| compound | case | theory | remark | initial-state ΔBE(Ga 1s) vs. the Ga mean in the defect-free film [eV] | Ga 1s binding energy shift without final-state effects, relative to the same atom in the absence of the defect [eV] |
|---|---|---|---|---|---|
| amorphous In-Ga oxide (In:Ga = 1:2) | Ga atom (bonded to 4 O; 3.68 Å from the defect) at an O vacancy (charge 0; the missing O was bonded to 1 In and 2 Ga; nearest metals Ga at 1.6 Å, In at 1.7 Å, Ga at 1.9 Å, Ga at 3.0 Å and Ga at 3.4 Å) | r²SCAN | not checked against measurements; a learned potential made the glass; with the core hole its sign may differ | 0.28 | 0.10 |